First-principles data

TiSi$_2$(001) [Fddd] on Sb$_2$Se$_3$(100) [Pnma]
functional: r2SCAN+rVV10
remark: this method failed a lab check: work of separation
W$_{sep}$: 1.07 J/m2